Calculated properties

Task: estimate the DD-r²SCAN result for the vacancy-magnesium pair (VAs–MgGa) in cubic gallium monoarsenide (lowest-energy configuration for each charge state) (remark: the spin is unsure).
Answer: trace of the relaxation volume tensor for q = -2, E$_F$ at the VBM -19.2 Å3, relaxation volume of the defect with charge -2, electron chemical potential at the CBM -55.7 Å3, minimum dE_f/dε over defect orientations for biaxial tensile strain in the (001) plane, q = -2, E$_F$ at the VBM 34 meV/%, biaxial strain coefficient of the defect formation energy ((001) plane, tensile positive), highest value over all orientations, charge state -2, Fermi energy at the valence-band edge 239 meV/%, strain sensitivity of the defect formation energy under [110] uniaxial tensile stress, signed minimum over orientations (q = -2, Fermi level at VBM) -15 meV/% and formation energy change per unit tensile strain under [110] uniaxial stress, highest value over orientations, q = -2, E$_F$ at the valence band maximum 141 meV/%